Crystal; Space group; Case; Functional; Remark; Result
trigonal As2Ge2Te5; P-3m1, #164; electrons in the conduction band; r2SCAN+SOC; The undoped crystal's own electrons and holes change the coefficient by 10 μV/K or more up to 10¹⁸ per cm³ at 300 K, up to 10¹⁹ at 600 K and up to 10²⁰ at 900 K, and the second set's often at heavier doping and lower temperature too. Those values, of which some even have their sign reversed, hang on the gap, and on giving electrons and holes the same relaxation time. r2SCAN usually makes a gap too narrow. HSE06 gives these bands a gap of 0.37 eV; "absolute Seebeck coefficient S(T = 900 K) at doping level N = 1e+18 cm⁻³ -5 uV/K; absolute Seebeck coefficient S(T = 900 K) at doping level N = 1e+19 cm⁻³ -32 uV/K; absolute Seebeck coefficient S(T = 900 K) at doping level N = 1e+20 cm⁻³ -186 uV/K; absolute Seebeck coefficient S(T = 900 K) at doping level N = 1e+21 cm⁻³ -135 uV/K"
ZrAs2O7; C2/c; holes; r2SCAN+SOC; -; "absolute Seebeck coefficient S(T = 900 K) at doping level N = 1e+18 cm⁻³ 820 uV/K; absolute Seebeck coefficient S(T = 900 K) at doping level N = 1e+19 cm⁻³ 622 uV/K; absolute Seebeck coefficient S(T = 900 K) at doping level N = 1e+20 cm⁻³ 424 uV/K; absolute Seebeck coefficient S(T = 900 K) at doping level N = 1e+21 cm⁻³ 229 uV/K"
BaLaAuTe2S; Cmcm; holes; r2SCAN+SOC; The undoped crystal's own electrons and holes change the coefficient by 10 μV/K or more up to 10¹⁸ per cm³ at 900 K, and the second set's often at heavier doping and lower temperature too. Those values hang on the gap, and on giving electrons and holes the same relaxation time. r2SCAN usually makes a gap too narrow; "absolute Seebeck coefficient S(T = 900 K) at doping level N = 1e+18 cm⁻³ 606 uV/K; absolute Seebeck coefficient S(T = 900 K) at doping level N = 1e+19 cm⁻³ 446 uV/K; absolute Seebeck coefficient S(T = 900 K) at doping level N = 1e+20 cm⁻³ 263 uV/K; absolute Seebeck coefficient S(T = 900 K) at doping level N = 1e+21 cm⁻³ 124 uV/K"
cubic perovskite rubidium lead trichloride; -; electrons in the conduction band; HSE06+SOC; -; "absolute Seebeck coefficient S(T = 900 K) at doping level N = 1e+18 cm⁻³ -439 uV/K; absolute Seebeck coefficient S(T = 900 K) at doping level N = 1e+19 cm⁻³ -248 uV/K; absolute Seebeck coefficient S(T = 900 K) at doping level N = 1e+20 cm⁻³ -103 uV/K"
rhombohedral barium cyanate; R-3c, #167; holes in the valence band; r2SCAN+SOC; The holes are so heavy that they may hop rather than move in bands, which the calculation assumes; "absolute Seebeck coefficient S(T = 900 K) at doping level N = 1e+18 cm⁻³ 868 uV/K; absolute Seebeck coefficient S(T = 900 K) at doping level N = 1e+19 cm⁻³ 670 uV/K; absolute Seebeck coefficient S(T = 900 K) at doping level N = 1e+20 cm⁻³ 472 uV/K; absolute Seebeck coefficient S(T = 900 K) at doping level N = 1e+21 cm⁻³ 273 uV/K"
monoclinic S3SeSn3; P21/m, #11; holes in the valence band; HSE06+SOC; -; "absolute Seebeck coefficient S(T = 900 K) at doping level N = 1e+18 cm⁻³ 26 uV/K; absolute Seebeck coefficient S(T = 900 K) at doping level N = 1e+19 cm⁻³ 78 uV/K; absolute Seebeck coefficient S(T = 900 K) at doping level N = 1e+20 cm⁻³ 136 uV/K; absolute Seebeck coefficient S(T = 900 K) at doping level N = 1e+21 cm⁻³ 31 uV/K"
tetragonal Ag2O4SiZn; I-4, #82; electrons in the conduction band; r2SCAN+SOC; The undoped crystal's own electrons and holes change the coefficient by 10 μV/K or more up to 10¹⁸ per cm³ at 900 K, and the second set's often at heavier doping and lower temperature too. Those values hang on the gap, and on giving electrons and holes the same relaxation time. r2SCAN usually makes a gap too narrow. HSE06 gives these bands a gap of 2.06 eV; "absolute Seebeck coefficient S(T = 900 K) at doping level N = 1e+18 cm⁻³ -405 uV/K; absolute Seebeck coefficient S(T = 900 K) at doping level N = 1e+19 cm⁻³ -300 uV/K; absolute Seebeck coefficient S(T = 900 K) at doping level N = 1e+20 cm⁻³ -129 uV/K"
tetragonal Cu2HgS4Sn; I-42m, #121; holes in the valence band; r2SCAN+SOC; The undoped crystal's own electrons and holes change the coefficient by 10 μV/K or more up to 10¹⁹ per cm³ at 300 K, up to 10²⁰ at 600 K and up to 10²⁰ at 900 K, and the second set's often at heavier doping and lower temperature too. Those values, of which some even have their sign reversed, hang on the gap, and on giving electrons and holes the same relaxation time. r2SCAN usually makes a gap too narrow. HSE06 gives these bands a gap of 0.70 eV; "absolute Seebeck coefficient S(T = 900 K) at doping level N = 1e+18 cm⁻³ -43 uV/K; absolute Seebeck coefficient S(T = 900 K) at doping level N = 1e+19 cm⁻³ -19 uV/K; absolute Seebeck coefficient S(T = 900 K) at doping level N = 1e+20 cm⁻³ 180 uV/K; absolute Seebeck coefficient S(T = 900 K) at doping level N = 1e+21 cm⁻³ 165 uV/K"
cubic AlGa7Sb8; F-43m, #216; holes in the valence band; HSE06+SOC; -; "absolute Seebeck coefficient S(T = 900 K) at doping level N = 1e+18 cm⁻³ 456 uV/K; absolute Seebeck coefficient S(T = 900 K) at doping level N = 1e+19 cm⁻³ 356 uV/K; absolute Seebeck coefficient S(T = 900 K) at doping level N = 1e+20 cm⁻³ 179 uV/K"
Sr2CaMgSe4; P2/m; electrons; HSE06+SOC; -; "absolute Seebeck coefficient S(T = 900 K) at doping level N = 1e+18 cm⁻³ -634 uV/K; absolute Seebeck coefficient S(T = 900 K) at doping level N = 1e+19 cm⁻³ -436 uV/K; absolute Seebeck coefficient S(T = 900 K) at doping level N = 1e+20 cm⁻³ -246 uV/K; absolute Seebeck coefficient S(T = 900 K) at doping level N = 1e+21 cm⁻³ -93 uV/K"
hexagonal BaO4Sn3; P-62c, #190; holes in the valence band; HSE06+SOC; -; "absolute Seebeck coefficient S(T = 900 K) at doping level N = 1e+18 cm⁻³ 693 uV/K; absolute Seebeck coefficient S(T = 900 K) at doping level N = 1e+19 cm⁻³ 495 uV/K; absolute Seebeck coefficient S(T = 900 K) at doping level N = 1e+20 cm⁻³ 298 uV/K; absolute Seebeck coefficient S(T = 900 K) at doping level N = 1e+21 cm⁻³ 116 uV/K"
monoclinic BaO5Sr4; C2/m, #12; holes in the valence band; HSE06+SOC; -; "absolute Seebeck coefficient S(T = 900 K) at doping level N = 1e+18 cm⁻³ 866 uV/K; absolute Seebeck coefficient S(T = 900 K) at doping level N = 1e+19 cm⁻³ 668 uV/K; absolute Seebeck coefficient S(T = 900 K) at doping level N = 1e+20 cm⁻³ 470 uV/K; absolute Seebeck coefficient S(T = 900 K) at doping level N = 1e+21 cm⁻³ 274 uV/K"